Computed values

We ran r2SCAN-D4/SMD//B3LYP-D4 on the aqueous-phase reaction Si(OH)₃-SiH₃ + HF in the presence of HCl (Si–Si cleavage, Si cluster model) (3 extra explicit H2O, [preassociated etchant] = 1 M, associative mechanism) (remark: this method missed its lab check) and found that its Gibbs energy barrier at 25 °C (largest rise from the reactants or any minimum reached first) is 92.6 kJ/mol and its log10 of the Eyring rate per bond in s⁻¹ (25 °C, 1 mol/L of preassociated etchant) is -3.4.
We ran ωB97M-V//ωB97X-D3(BJ) on gaseous AsH(OtBu) (name: (tert-butoxo)hydridoarsenic) (remark: not checked against measurements) and found that its adiabatic electron affinity is 1.02 eV.
When the gas-phase reaction MoO2F2 + H2 → MoO2HF + HF is calculated with ωB97M-V//PBE0-D3(BJ) (remark: not checked against measurements), the reaction enthalpy at 298 K is 113.9 kJ/mol, the Gibbs energy of reaction at 298 K and 1 bar is 105 kJ/mol, the Gibbs energy of reaction at 500 K and 1 bar is 99 kJ/mol and the Gibbs energy of reaction at 700 K and 1 bar is 94 kJ/mol.
We ran HSE06 on r2SCAN geometries on an O atom (bonded to 1 In and 2 Ga; 3.57 Å from the defect) at an O vacancy holding one H (charge +1; as H on metal; the missing O was bonded to 1 In, 1 Ga and 2 Zn; nearest metals In at 1.9 Å, Zn at 2.0 Å, Zn at 2.1 Å, Ga at 2.2 Å and Ga at 3.6 Å) in a-InGaZnO (In:Ga:Zn = 2:1:1) (remark: such values missed their lab check; a learned potential made the glass) and found that its quadrupole coupling C_Q of ¹⁷O is 4.20 MHz.
When a P dopant on a N site in β-Si₃N₄ (at the N site with 3 Si neighbors (average distance 1.74 Å), spin moment 1 μB in the -1 charge state and 0 μB in the -2 charge state, with the -1 charge state in a metastable structure) is calculated with HSE06 (remark: one charge is never the lowest (negative U); such energies were too low in their lab check), the vertical emission energy if radiative (electron capture at charge -1) is 1.03 eV, the vertical photoionization energy (electron release from charge -2) is 3.03 eV, the vertical emission energy if radiative (hole capture at charge -2) is 2.73 eV and the vertical photoionization energy (hole release from charge -1) is 4.74 eV.
We ran ωB97M-V/SMD//B3LYP-D4 on the second transition state in the aqueous cleavage of the Ge-O bond of Ge(OH)3-OSi(OH)3 (a cluster model of SiGe's oxide) by F⁻ (3 further explicit waters, etchant at 1 mol/L, associative path; at this point: Ge-O breaks) and found that its Ge-O Wiberg bond order (bond to the leaving group) is 0.07, its intrinsic atomic orbital charge on the central Ge is 1.81 e and its intrinsic atomic orbital charge on the leaving O is -1.06 e.
When the process SnCl(NH₂)(g) + e⁻ → Sn(NH₂)(g) + Cl⁺(g) + 2e⁻ is calculated with r2SCAN-D4//ωB97X-D3(BJ) (remark: not checked against measurements), the thermochemical threshold energy at 0 K is 17.16 eV.
When the Frank partial of interstitial type in InAs (F-43m, No. 216) (1/3⟨111⟩ partial dislocation, line along ⟨110⟩, fault in the (111) plane, core configuration of lowest energy found, periodic dipoles with 22 Å between cores) is calculated with r²SCAN (remark: not checked against measurements; the cell has little or no gap, so it may not be converged), the smallest bond angle (at the In core) is 81 degrees and the largest bond angle (at the In core) is 139 degrees.
We ran r²SCAN on TiSi₂ (Fddd, No. 70) (C54 phase, b < a < c, uniaxial tension along [010], all other stress components relaxed) and found that its transverse strain (perpendicular to the load and to [100], at 1% tensile strain) is -0.2 %, its transverse strain (perpendicular to the load and to [100], at 2.5% tensile strain) is -0.4 %, its transverse strain (perpendicular to the load and to [100], at 5% tensile strain) is -0.9 %, its transverse strain (perpendicular to the load and to [100], at 7.5% tensile strain) is -1.3 %, its transverse strain (perpendicular to the load and to [100], at 10% tensile strain) is -1.8 % and its transverse strain (perpendicular to the load and to [100], at 12.5% tensile strain) is -2.2 %.
We ran B2GP-PLYP-D3(BJ)//ωB97X-D3(BJ) on gaseous CuFCl (name: chlorofluorocopper) (remark: not checked against measurements) and found that its vertical electron affinity is 4.35 eV, its adiabatic electron affinity is 4.38 eV and its anion vertical detachment energy is 4.53 eV.
When an isolated slab of 6 cation layers cleaved from bulk rutile TiO₂ (P42/mnm) along the (100) plane (2×2 cell of area 54 Å², 2 O added to each side in a peroxo configuration) is calculated with LDA on r2SCAN+rVV10 geometries (remark: not checked against measurements; these methods wrongly put other TiO2 phases below rutile), the energy relative to the bulk rutile (P42/mnm) phase and free O2 at 0 K is 295.6 meV per cation.
When Ir (Fm-3m, No. 225) (uniaxial deformation normal to the (100) planes, Poisson effect suppressed) is calculated with r²SCAN (remark: past the first instability in r2SCAN), the strain energy (at 30% tensile strain) is 1227.5 meV/atom.
When a shorted metal-ferroelectric-metal structure of Pca2_1 Hf₀.₅Zr₀.₅O₂(001) with N-terminated WN(0001) as top and bottom electrodes (8 cation planes thick, ordered alloy, NiAs-type WN strained to fit the film, abrupt single-domain model, polarization counted from cubic fluorite, at the interface that the polarization points toward) is calculated with r2SCAN+rVV10 (remark: not checked against measurements; the electrode is strained by up to 7.2%; the relaxation didn't fully converge; an electrode reconstructed; the film reconstructed here), the areal density of contacts from the film's Hf to the electrode's W is 15.1 per nm², the shortest length of contacts from the film's Hf to the electrode's W is 3.07 Å and the mean length of contacts from the film's Hf to the electrode's W is 3.65 Å.
We ran scalar-relativistic PBE0 on an isolated neutral O–Zn atom pair (lowest-lying state found, central collision (b = 0), energy in the centre-of-mass frame) (remark: not checked against measurements) and found that its distance of closest approach (at 1000 eV) is 0.3897 Å and its distance of closest approach (at 3000 eV) is 0.2463 Å.
We ran r²SCAN on an O dopant on a N site in AlN (most stable geometry for each charge state) (remark: not checked against measurements) and found that its transition level above valence band (+1/-1) is 4.61 eV, its pressure coefficient of the transition level's height above the valence band (+1/-1) is 18 meV/GPa and its pressure coefficient of the transition level's depth below the conduction band (+1/-1) is 24 meV/GPa.
When the aqueous-phase ligand substitution step [ZrF(OH)(H₂O)₆]²⁺ + HF ⇄ [ZrF₂(H₂O)₆]²⁺ + H₂O is calculated with ωB97M-V/C-PCM//B3LYP-D4 with no outer waters (remark: not checked against measurements, and ωB97M-V/SMD's mean absolute error on binding constants is 8.1 log units), the log10 of the equilibrium constant at 25 °C is 8.6.